Crystal & Symmetry & Functional & Result \\
\hline
CaBiO3 & P21/c & r2SCAN & field gradient Vzz (Ca) -3.43 ×10²¹ V/m²; field gradient's asymmetry (Ca) 0.67; quadrupole coupling size (Ca) 3.38 MHz; highest NQR line (Ca) 0.690 MHz \\
Ga2FeSe3S & No. 1 & r2SCAN & field gradient Vzz (Fe) 13.2 ×10²¹ V/m²; field gradient's asymmetry (Fe) 0.90; field gradient Vzz (S) -9.63 ×10²¹ V/m²; field gradient's asymmetry (S) 0.69; quadrupole coupling size (S) 16.2 MHz; highest NQR line (S) 8.69 MHz \\
Sn5Ag3Sr2 & No. 72 & r2SCAN & field gradient Vzz (Sr) 1.94 ×10²¹ V/m²; field gradient's asymmetry (Sr) 0.60; quadrupole coupling size (Sr) 14.3 MHz; highest NQR line (Sr) 2.31 MHz \\
Sc2Ba2Sb2S & No. 139 & r2SCAN+rVV10 & field gradient Vzz (S) 1.22 ×10²¹ V/m²; field gradient's asymmetry (S) 0.00; quadrupole coupling size (S) 2.05 MHz; highest NQR line (S) 1.03 MHz \\
CdCaRbCl5 & No. 15 & r2SCAN+rVV10 & field gradient Vzz (Rb) 4.22 ×10²¹ V/m²; field gradient's asymmetry (Rb) 0.22; quadrupole coupling size (Rb) 13.6 MHz; highest NQR line (Rb) 6.86 MHz; field gradient Vzz (Ca) -2.63 ×10²¹ V/m²; field gradient's asymmetry (Ca) 0.12 \\
ordered Cu2Te2.5Se0.5 & No. 59 & r2SCAN & field gradient Vzz (Se) 13.0 ×10²¹ V/m²; field gradient's asymmetry (Se) 0.54 \\
MnWSrP2 & No. 119 & r2SCAN & field gradient Vzz (Mn) 6.03 ×10²¹ V/m²; field gradient's asymmetry (Mn) 0.00; quadrupole coupling size (Mn) 48.1 MHz; highest NQR line (Mn) 14.4 MHz; field gradient Vzz (P) 1.54 ×10²¹ V/m²; field gradient's asymmetry (P) 0.32 \\
MnCuGaAl & Pmmm & r2SCAN & field gradient Vzz (Mn) -0.95 ×10²¹ V/m²; field gradient's asymmetry (Mn) 0.21; quadrupole coupling size (Mn) 7.56 MHz; highest NQR line (Mn) 2.25 MHz; field gradient Vzz (Cu) 2.55 ×10²¹ V/m²; field gradient's asymmetry (Cu) 0.29 \\
Cr3S4 & P63/m & r2SCAN & field gradient Vzz (Cr) -2.09 ×10²¹ V/m²; field gradient's asymmetry (Cr) 0.08; quadrupole coupling size (Cr) 7.58 MHz; highest NQR line (Cr) 3.80 MHz \\
C7H7BrN2O & No. 4 & r2SCAN+rVV10 & field gradient Vzz (O) -12.3 ×10²¹ V/m²; field gradient's asymmetry (O) 0.96; quadrupole coupling size (O) 7.64 MHz; highest NQR line (O) 2.03 MHz; field gradient Vzz (Br) 73.0 ×10²¹ V/m²; field gradient's asymmetry (Br) 0.05 \\
Rh2La6O & No. 14 & r2SCAN & field gradient Vzz (Rh) 13.0 ×10²¹ V/m²; field gradient's asymmetry (Rh) 0.21; field gradient Vzz (O) -1.13 ×10²¹ V/m²; field gradient's asymmetry (O) 0.72; quadrupole coupling size (O) 0.701 MHz; highest NQR line (O) 0.194 MHz \\
ordered Na2ZnGe0.5Si0.5 & No. 38 & r2SCAN & field gradient Vzz (Zn) -13.8 ×10²¹ V/m²; field gradient's asymmetry (Zn) 0.03; quadrupole coupling size (Zn) 40.7 MHz; highest NQR line (Zn) 12.2 MHz; field gradient Vzz (Ge) -1.23 ×10²¹ V/m²; field gradient's asymmetry (Ge) 0.10 \\
Ga3O3N & No. 166 & r2SCAN & field gradient Vzz (O) 5.89 ×10²¹ V/m²; field gradient's asymmetry (O) 0.34; quadrupole coupling size (O) 3.65 MHz; highest NQR line (O) 1.07 MHz; field gradient Vzz (N) 2.69 ×10²¹ V/m²; field gradient's asymmetry (N) 0.00 \\
Ga2AuCa8 & No. 12 & r2SCAN & field gradient Vzz (Ga) -5.02 ×10²¹ V/m²; field gradient's asymmetry (Ga) 0.58; quadrupole coupling size (Ga) 20.8 MHz; highest NQR line (Ga) 10.9 MHz \\
RbCeMgTe3 & Cmcm & r2SCAN+rVV10 & field gradient Vzz (Rb) 0.32 ×10²¹ V/m²; field gradient's asymmetry (Rb) 0.85; quadrupole coupling size (Rb) 1.03 MHz; highest NQR line (Rb) 0.573 MHz; field gradient Vzz (Mg) -0.96 ×10²¹ V/m²; field gradient's asymmetry (Mg) 0.07 \\
Sn2Pd2Sc & No. 59 & r2SCAN & field gradient Vzz (Sc) -2.18 ×10²¹ V/m²; field gradient's asymmetry (Sc) 0.41; quadrupole coupling size (Sc) 11.6 MHz; highest NQR line (Sc) 2.44 MHz \\
Ir2PdMgO6 & No. 65 & r2SCAN & field gradient Vzz (Mg) 2.11 ×10²¹ V/m²; field gradient's asymmetry (Mg) 0.15; quadrupole coupling size (Mg) 10.2 MHz; highest NQR line (Mg) 3.04 MHz \\
WCrLaCaO6 & No. 7 & r2SCAN+U & field gradient Vzz (Ca) -1.96 ×10²¹ V/m²; field gradient's asymmetry (Ca) 0.35; quadrupole coupling size (Ca) 1.93 MHz; highest NQR line (Ca) 0.409 MHz; field gradient Vzz (La) -9.84 ×10²¹ V/m²; field gradient's asymmetry (La) 0.71 \\
InAuMg & No. 189 & r2SCAN & field gradient Vzz (Mg) -0.38 ×10²¹ V/m²; field gradient's asymmetry (Mg) 0.01; quadrupole coupling size (Mg) 1.81 MHz; highest NQR line (Mg) 0.543 MHz; field gradient Vzz (In) 9.92 ×10²¹ V/m²; field gradient's asymmetry (In) 0.24 \\
Cu3Pd2La & No. 65 & r2SCAN & field gradient Vzz (La) 9.12 ×10²¹ V/m²; field gradient's asymmetry (La) 0.34; quadrupole coupling size (La) 45.4 MHz; highest NQR line (La) 9.62 MHz; field gradient Vzz (Pd) -11.8 ×10²¹ V/m²; field gradient's asymmetry (Pd) 0.70 \\
Rb3ClF2 & Immm & r2SCAN+rVV10 & field gradient Vzz (Cl) 1.05 ×10²¹ V/m²; field gradient's asymmetry (Cl) 0.02; quadrupole coupling size (Cl) 2.07 MHz; highest NQR line (Cl) 1.03 MHz; field gradient Vzz (F) 0.43 ×10²¹ V/m²; field gradient's asymmetry (F) 0.70 \\
ScY3 & No. 59 & r2SCAN & field gradient Vzz (Sc) 0.03 ×10²¹ V/m² \\
CoAcRbO4 & No. 11 & r2SCAN+U & field gradient Vzz (Rb) 3.09 ×10²¹ V/m²; field gradient's asymmetry (Rb) 0.04; quadrupole coupling size (Rb) 9.97 MHz; highest NQR line (Rb) 4.99 MHz; field gradient Vzz (Co) -6.17 ×10²¹ V/m²; field gradient's asymmetry (Co) 0.02 \\
RbBr·H2O & No. 51 & r2SCAN+rVV10 & field gradient Vzz (Rb) -4.61 ×10²¹ V/m²; field gradient's asymmetry (Rb) 0.35; quadrupole coupling size (Rb) 14.9 MHz; highest NQR line (Rb) 7.59 MHz; field gradient Vzz (O) -14.1 ×10²¹ V/m²; field gradient's asymmetry (O) 0.83 \\